DFT (PBEsol) predicts that titanium disilicide (Fddd) (C54-type, b < a < c setting, uniaxial deformation normal to the (100) plane, zero transverse strain) (remark: not checked against measurements) has an ideal strength in uniaxial strain (first peak of the true stress) of 24.3 GPa and an engineering tensile strain at the peak stress of 13.7 %.